Calculated properties

* Te-doped tetragonal HfO₂ (P42/nmc) with 3.12% of the cation sites substituted, stress-free, one quasi-random Hf31TeO64 cell: r²SCAN+rVV10 effective coordination of Te atoms 4.7, average bond length lav of Te 2.072 Å, effective coordination of Hf atoms 6.5, average bond length lav of Hf 2.131 Å, effective coordination of O atoms 3.2, average bond length lav of O 2.130 Å
* non-polar Pbcn phase of HfO₂ with 6.25% of the cations replaced by Te, stress-free, one quasi-random Hf30Te2O64 cell: r²SCAN+rVV10 effective coordination of Te atoms 5.8, average bond length lav of Te 2.140 Å, effective coordination of Hf atoms 5.9, average bond length lav of Hf 2.083 Å, effective coordination of O atoms 2.9, average bond length lav of O 2.086 Å
* tellurium-doped Hf₀.₅Zr₀.₅O₂, monoclinic P21/c polymorph, 6.25% cation-site doping, stress-free, one quasi-random Hf15Zr15Te2O64 cell: r²SCAN+rVV10 effective coordination of Te atoms 4.0, average bond length lav of Te 2.022 Å, effective coordination of Hf atoms 6.7, average bond length lav of Hf 2.131 Å, effective coordination of Zr atoms 6.7, average bond length lav of Zr 2.142 Å
* HfO₂ (Pca2₁) doped with Te at 12.5% of the cation sublattice, stress-free, one quasi-random Hf28Te4O64 cell: r²SCAN+rVV10 effective coordination of Te atoms 4.7, average bond length lav of Te 2.070 Å, effective coordination of Hf atoms 6.8, average bond length lav of Hf 2.135 Å, effective coordination of O atoms 3.3, average bond length lav of O 2.128 Å